Computed values

Task: estimate the r2SCAN result for BeSnO3 (R-3c).
Answer: ρ_calc 5.78 g/cm3, energy relative to competing phases 90 meV per atom and atomization energy per atom 5.34 eV atom⁻¹

Q: What does r2SCAN+rVV10 give for Al3ScTe6 (P-31c, No. 163)?
A: The atomic volume is 38.6 A^3/atom.

Task: estimate the r2SCAN result for MoOsBe (Ima2).
Answer: bulk modulus B0 295 GPa

Q: What does r2SCAN give for PaAgO3 (Pnma, No. 62)?
A: The shear modulus of elasticity is 37 GPa and the Young modulus is 101 GPa.

Q: What does RPBE against the same mixture relaxed again give for ZnIn6Al2SnN10 (P1) (compare: mixture)?
A: The ΔE_RPBE vs. competing-phase mixture is 27 meV per atom.

Q: What does r2SCAN give for FePrB4 (I4/mmm, No. 139)?
A: The atomic volume is 10.9 A^3/atom.

Q: What does r2SCAN give for Nb5CrAsTe7 (Pm, No. 6) (remark: the magnetic order is undecided)?
A: The largest local moment is 3.23 μB, the spontaneous magnetization is 0.00 T, the absolute DOS spin polarization at EF is 0.00 % and the energy by which FM order is favored over the best competing order is -3 meV per magnetic atom.

Task: estimate the r2SCAN result for Rb3B4C32 (P2/m) (no spin).
Answer: formation energy from the elements -0.08 eV atom⁻¹

Task: estimate the r2SCAN result for Al4Be15O21 (Cm, No. 8).
Answer: magnetic moment 0.00 μB per atom

Task: estimate the r2SCAN+rVV10 result for MnBi7GdGe7Te20 (Cm, No. 8).
Answer: formation energy from the elements -0.27 eV atom⁻¹

Q: What does HSE06 give for AlMg15K16Te16SCl15 (P1, No. 1)?
A: The computed band gap with SOC is 3.43 eV.

Task: estimate the r2SCAN+U+rVV10 result for Mo2ZnF12 (R-3, No. 148).
Answer: atomic volume 12.9 A^3/atom

Q: What does r2SCAN give for Cs2La4O4Te3 (I4/mmm)?
A: The atomic volume is 27.3 A^3/atom.

Task: estimate the r2SCAN result for Tc3V2Ti (Cmmm, No. 65).
Answer: atomic volume 14.0 A^3/atom

Task: estimate the r2SCAN+rVV10 result for W4V5Bi4TlO32 (P1, No. 1).
Answer: bulk modulus B0 74 GPa

Task: estimate the r2SCAN+rVV10 result for K2MgSe2 (Ibam).
Answer: atomic volume 30.3 A^3/atom